Crystal & Space group & System & Theory & Remark & Result \\
\hline
pseudomorphic V/Al(100) & - & 1 monolayer & r2SCAN+rVV10 & - & work function (WF) 4.15 eV; shortest interfacial bond length to substrate Al 2.69 angstrom; absolute Hirshfeld spin moment per atom of the top layer 2.00 μB; surface-layer d-band centre with respect to the Fermi level 0.58 eV \\
isolated neutral F–Al atom pair & - & lowest electronic state found, relative to the separate atoms & scalar-relativistic LDA & not checked against measurements & interatomic potential at 0.35 Å 809.9 eV; interatomic potential at 0.4 Å 569.0 eV; interatomic potential at 0.45 Å 411.0 eV; interatomic potential at 0.5 Å 305.1 eV; interatomic potential at 0.6 Å 182.5 eV; interatomic potential at 0.7 Å 119.6 eV \\
one adsorbed W atom on a (111)-oriented Cu substrate compressed by 1.5% along both in-plane directions & - & - & r2SCAN+rVV10 & - & d_min(adatom–Cu) at the saddle point of the lowest-energy hopping path 2.47 angstrom; transition-state height above the clean surface's topmost atom, for the lowest-barrier hop 1.98 angstrom; net atomic charge from Bader analysis at the saddle of the easiest hop 0.29 e; magnitude of the adatom's Hirshfeld spin moment at the transition state of the lowest-barrier hop 3.79 μB \\
interstitial H at the asymmetric 70° grain boundary (10 -6 -4 1)/(8 -6 -2 -9) in hcp Ru & - & site ranked 2 of 112 from the most stable by a learned potential, 0.99 solute atoms per nm² & r2SCAN + Landauer transport & this method missed its lab check on pure metals' clean boundaries & solute-induced increase in specific grain boundary resistance -0.001 fΩ m²; RA 0.758 fΩ m²; 1 − T̄ for electrons incident from the (10 -6 -4 1) grain (T̄ = mean transmission probability) 51.6 %; 1 − T̄ for electrons incident from the (8 -6 -2 -9) grain (T̄ = mean transmission probability) 57.4 %; area-normalised Landauer conductance, G/A 0.7184 ×10¹⁵ S/m² \\
regular network O atom close to the interface of amorphous Al2O3 on amorphous InGa3Zn2O8 & - & 5.2 Å into the amorphous Al2O3 from interface 1, total charge +1, reaction: O-H → H on another O, sought towards the channel's middle & r2SCAN + harmonic transition-state theory & one path at one site in one model; only H's modes are counted; no tunnelling; not checked against measurements & H/D KIE for the reverse step at 125 °C 3.3; H/D KIE for the reverse step at 400 °C 2.2 \\
monoclinic (P21/c) phase of HfO2 doped with Zr at 50% of cation sites in a planar arrangement filling adjacent cation layers in sequence, perpendicular to the polar phase's c axis & - & stress-free, Hf16Zr16O64 cell & PBEsol & - & smallest of the three pseudocubic lattice parameters 5.112 angstrom; intermediate pseudocubic lattice constant 5.194 angstrom; longest pseudocubic axis 5.283 angstrom \\
otherwise H-terminated Si(001)-(2×1) with nonrebonded SB steps & - & reaction Si2H6(g) → Si2H5* + H* (dissociative adsorption) at two neighbouring atoms of a step's edge (bare Si and bare Si), 4.73 nm² cell & r2SCAN+rVV10 & - & r(Si-Si), bond formed, in the product geometry 2.35 angstrom; H-Si internuclear distance across the new bond in the optimized product structure 1.50 angstrom \\
otherwise H-covered Si(001)-2×1 & - & reaction GeH4(g) → GeH3* + H* (dissociative adsorption) at the two atoms of one dimer (bare Ge and bare Ge), 2.36 nm² cell & ωB97M-V//r2SCAN+rVV10 & r2SCAN+rVV10 missed its lab check on barriers & barrier height referenced to the adsorbed state 0.76 eV; E_TS relative to separated reactants 0.37 eV; activation energy of the reverse reaction 2.44 eV; ΔE‡_overall, largest rise from any state to a subsequent one 0.76 eV \\
gas-phase ion-pair formation e⁻ + Ge(CH2tBu)Cl3 → Ge(CH2tBu)Cl2⁺ + Cl⁻ + e⁻ & - & - & B2GP-PLYP-D3(BJ)//ωB97X-D3(BJ) & not checked against measurements & thermodynamic threshold energy at 0 K 7.68 eV \\
low-density a-InGaZnO4 model with ρ = 4.75 g·cm⁻³ & - & O atom (neighbours Zn at 1.90 Å (which has 3 O), In at 2.09 Å (6 O), Zn at 2.10 Å (4 O), In at 2.47 Å (5 O); 3.44 Å from the defect) at an O vacancy (charge +1; the missing O was bonded to 1 In and 3 Zn; nearest metals In at 2.1 Å, Zn at 2.1 Å, Zn at 2.4 Å, Zn at 3.0 Å and Zn at 3.1 Å) & HSE06 on r2SCAN geometries & a learned potential made the glass; it may ionize in a larger cell; this form is never the stable one in HSE06 & integrated s spin density within the atom's PAW sphere 0.007 electrons; p-orbital spin population in the atom's PAW sphere 0.040 electrons \\
α-cristobalite SiO2(101) with 4.9 F per nm² & - & etch step (*O)SiF3 + HF(g) + H2O(g) → *OH + H2O(g) + SiF4(g) (HF breaking the last Si-O back bond, with H2O as the proton's relay; once the site has reacted with 2 HF), 1.63 nm² cell & rev-vdW-DF2//r2SCAN+rVV10 & not checked against measurements & pre-reaction coadsorption energy of the two molecules (negative values indicate binding) -1.06 eV; ΔE_rxn with reactants and products at infinite separation -0.17 eV; energy of the adsorbed products relative to the separated reactants -1.04 eV; total desorption energy of the two gaseous products 0.88 eV \\
Cl elimination from adsorbed cyclo[C(CH2CH3)(SiCl2)CHCHCHCH] to adsorbed cyclo[C(CH2CH3)(SiCl)CHCHCHCH] plus adsorbed Cl on the Si-terminated CoSi2(111) surface & - & - & r2SCAN+rVV10//rev-vdW-DF2 & not checked against measurements & reaction energy relative to isolated adsorbed species, without coadsorbate interactions 0.07 eV \\
a-Si3N4 (NH2 areal density = 4.3 nm⁻², NH areal density = 4.3 nm⁻²) & - & etch step (*N)Si(OH)3 + H2O(g) → *NH + Si(OH)4(g) (H2O breaking the last Si-N back bond; once the site has reacted with 2 H2O), at the Si that starts bonded to O at 1.62, O at 1.64, O at 1.64 and N at 1.75 Å, whose 1.75 Å bond breaks, 1.16 nm² cell & HSE06-D3(BJ)//r2SCAN+rVV10 with a ωB97M-V cluster correction & not checked against measurements; one patch of a glass that a learned potential made; one site of one small amorphous model; the surface is metastable, as it has a lower form & energy change on adsorption of the intact reactant (negative if bound) -0.47 eV \\
gaseous AsCl2(NHtBu) & - & name: (tert-butylamino)dichloroarsine & binary-encounter-Bethe (BEB) theory on Hartree-Fock orbitals with an ωB97M-V threshold & not checked against measurements & total ionization cross section at an incident electron energy of 70 eV 21.7 Å²; total ionization cross section at an incident electron energy of 100 eV 21.1 Å²; total ionization cross section at an incident electron energy of 200 eV 16.6 Å²; total ionization cross section at an incident electron energy of 500 eV 9.61 Å²; total ionization cross section at an incident electron energy of 1000 eV 5.80 Å² \\
Si-terminated C54-TiSi2(111) surface with one Si atom at 3.1 Å depth replaced by C & - & axes a < b < c, C relaxes off the site & rev-vdW-DF2 & this method missed its lab check on pure metals; the clean surface is partly reconstructed & substitution energy of C for Si (C referenced to gas-phase CH4 minus 2 H2, Si to solid Si) 3.60 eV; segregation energy E_seg with respect to the same type of site at a depth of 4.4 Å (negative if this site is favoured) -0.27 eV \\
a-InGaZnO (In:Ga:Zn = 4:1:1) & - & O atom (bonded to 2 In and 2 Zn; 2.99 Å from the defect) at interstitial H (charge -1; as H on metal; nearest metals In at 1.8 Å, In at 2.1 Å, Zn at 2.2 Å, Zn at 2.8 Å and Ga at 3.0 Å) & LAK on r2SCAN geometries & such values missed their lab check; a learned potential made the glass; the structure isn't a minimum in HSE06; usually not the lowest form at this charge & C_Q(¹⁷O) -2.14 MHz \\
planar-constrained hexagonal h-AlN with 16.7% of the cations replaced by Sc & - & clamped to the wurtzite phase's (0001) plane at +3% biaxial strain, one quasi-random Al40Sc8N48 cell & r2SCAN+rVV10 & - & Al effective coordination number 4.2; mean bond length around Al 1.914 angstrom; Sc effective coordination number 4.7; mean bond length around Sc 2.067 angstrom; N effective coordination number 4.2; mean bond length around N 1.934 angstrom \\
dissociative ionization of gas-phase GaClI2 by electron impact to give GaI2⁺ + Cl + 2e⁻ & - & - & r2SCAN-D4//ωB97X-D3(BJ) & not checked against measurements & thermodynamic threshold energy at 0 K 11.42 eV \\
polar orthorhombic (Pca21) Hf0.5Zr0.5O2 with Ge on 9.38% of the cation sites & - & stress-free, one quasi-random Zr15Hf14Ge3O64 cell, single domain, axis 1 the long one and 3 along the polarization as counted from fluorite & PBEsol & not checked against measurements & second-order elastic constant C44 74 GPa; second-order elastic constant C55 51 GPa; second-order elastic constant C66 98 GPa \\
reaction MoHCp(CO)3(g) + 5 H2O2(g) → Mo(s) + 5 CO2(g) + 3 CO(g) + 8 H2(g) & - & - & r2SCAN+rVV10//rev-vdW-DF2 & this method missed its lab check, putting depositions too far uphill & reaction energy (electronic) -10.22 eV; ΔG_rxn (200 °C, each gas at 1 bar) -17.66 eV; ΔG_rxn (300 °C, each gas at 1 bar) -18.89 eV; ΔG_rxn (400 °C, each gas at 1 bar) -20.12 eV \\
clean germanium-terminated silicon (001) surface, 2×1 & - & reaction Sn (second layer) + Ge (top layer) → Sn (top layer) + Ge (second layer) (direct exchange between the top two layers; the two bonded atoms swap places directly, with no adatom or vacancy to help), 2.36 nm² cell & rev-vdW-DF2//r2SCAN+rVV10 & not checked against measurements; a bare dimer is flat rather than buckled in some state; its electronic state is in doubt & activation energy E_a 0.90 eV; activation energy of the reverse reaction 1.14 eV; ΔE‡_overall, largest rise from any state to a subsequent one 0.99 eV \\
clean Si(001)-(2×1) surface & - & reaction Sb (second layer) + Si (top layer) → Sb (top layer) + Si (second layer) (direct exchange between the top two layers; the two bonded atoms swap places directly, with no adatom or vacancy to help), 2.36 nm² cell & HSE06-D3(BJ)//r2SCAN+rVV10 & not checked against measurements; a bare dimer is flat rather than buckled in some state; its electronic state is in doubt & activation energy E_a 1.01 eV; activation energy of the reverse reaction 2.16 eV \\
short-circuited thin-film capacitor of (001)-oriented P4mm BaTiO3 contacted by the SrO planes of two SrRuO3(001) electrodes & - & 9 cation planes thick, ending in TiO2, cubic perovskite SrRuO3 strained to fit the film, abrupt single-domain model, polarity named as it started & r2SCAN+rVV10 & the same calculation in HSE06 missed its lab check; the film is so thin that its interfaces distort its middle; the film lost most of its polarization as it relaxed & electron barrier height for polarization directed away from the interface 0.77 eV; electron SBH at the interface on the head side of the polarization vector 0.69 eV; E_F − E_V at the interface that the polarisation points away from 1.40 eV; p-type Schottky barrier with polarisation pointing towards the interface 1.48 eV \\
CW & P-6m2 & freestanding nanowire (growth direction [10-10], diameter 0.83 nm), 26 atoms per repeat, as W13C13, 300 K, current along the wire & PBEsol + non-self-consistent spin-orbit coupling on rescaled r2SCAN geometries & not checked against measurements; the k-mesh may miscount a channel; run without spin, though it may be magnetic & conductance in the ballistic limit 2.27 G₀; ballistic conductance per unit area 0.330 ×10¹⁵ S/m²; ballistic conductance per area normalized to the bulk value 1.11; ratio of electrical conductivity to that of the bulk for a common constant relaxation time 0.287 \\
host Hf-O bond close to the interface of an amorphous HfO2 film on amorphous InGaZn4O7 & - & 1.7 Å into the amorphous HfO2 from interface 2, total charge 0, reaction: Hf-O + H2 → Hf-H + H-O & r2SCAN & one path at one site in one model; only H's modes are counted, with one too many at the saddle; not checked against measurements & forward-barrier shift from zero-point motion with hydrogen -0.058 eV; zero-point vibrational energy (ZPVE) correction to the forward barrier height, deuterium case -0.041 eV; ZPVE correction to the reverse reaction barrier with H -0.114 eV; zero-point energy correction to the reverse barrier for deuterium -0.081 eV; reaction-energy shift from zero-point motion for ¹H 0.056 eV; ZPE correction to the reaction energy (D) 0.040 eV \\
HfCl2Br⁺ + Br dissociation pathway of isolated HfCl2Br2⁺ & - & - & ωB97M-V//ωB97X-D3(BJ) & not checked against measurements & fragmentation energy at 0 K 1.62 eV \\
bare W(110) & - & reaction CF3COOH → C2OF3* + O* + H* (in which further bonds part too), 1.13 nm² cell & optB88-vdW//r2SCAN+rVV10 & not checked against measurements; other bonds change too & reaction energy with the products still adsorbed and the surface annealed, referenced to the separated reactants -4.83 eV \\
gaseous GeH3(NEtMe) & - & name: (ethylmethylamino)germane & ωB97X-D3(BJ) & - & Ge Hirshfeld charge 0.33 e; least positive Hirshfeld partial charge on a single terminal hydrogen at the germanium center -0.08 e; Hirshfeld charge of the most positive terminal H attached to the central Ge -0.06 e; Hirshfeld charge of the ethylmethylamido group -0.13 e \\
isolated neutral As–Pd atom pair & - & lowest electronic state found, relative to the separate atoms & scalar-relativistic CCSD(T) & not checked against measurements & interatomic potential at 1 Å 170.0 eV; interatomic potential at 1.1 Å 104.0 eV; interatomic potential at 1.2 Å 63.49 eV; interatomic potential at 1.3 Å 38.64 eV; interatomic potential at 1.4 Å 23.22 eV; interatomic potential at 1.5 Å 13.42 eV \\
gaseous SiF2(NH3) & - & name: amminedifluorosilicon & r2SCAN-D4//ωB97X-D3(BJ) & not checked against measurements & ionisation energy (vertical) 8.49 eV; IE_ad 7.73 eV \\
step H2O* + Cl* → HCl* + OH* on the Si-terminated (112) facet of the tetragonal phase of MoSi2 & - & - & rev-vdW-DF2 & - & d_TS(O-H), breaking bond 1.33 angstrom; d_TS(H-Cl), forming bond 1.50 angstrom; magnitude of the TS imaginary frequency with the slab atoms held fixed 351 cm^-1; net adsorbate charge at the transition state from Bader analysis -0.78 e; ΔE_ZPE‡ for the forward reaction -0.13 eV \\
the reaction CHC* → CH* + C* on Si-terminated MnP-type RhSi(011) (axes b < a < c) & - & - & optB88-vdW//rev-vdW-DF2 & the same calculation in rev-vdW-DF2 missed its lab check & activation energy (E_a) relative to the adsorbed reactant state 2.63 eV \\